DFT results

Calculations on an In dangling bond (backed by two P and one O) with added F near the interface of HfO2 on In-terminated InP(001) (1.0 Å into the InP from interface 2, the lower cation-terminated (001) face of InP against HfO2) with hybrid DFT (HSE06) (remark: one site in one model; the site was built around H, so may be tight; a lower structure may be missing; the passivant doesn't stay bonded at the defect; the defect moves or rebonds away from this site; its depth differs with its charge; not checked against measurements) yield a F passivation (binding) energy vs. interstitial F at 7.3 Å depth in InP, EF − E_VBM = 0 in InP, positive if bound of 1.58 eV and an energy gained by moving F from an interstitial site 7.3 Å into InP to the bound site, EF at the gap centre of InP of 1.04 eV.